[PBEsol+D3] monoclinic Ga5AlPN5 in Cm (remark: doubtful: it includes the strain energy of another functional's geometry): energy of mixing from Ga5AlN6 and Ga5AlP6 in the Cm structure = 131.8 meV/atom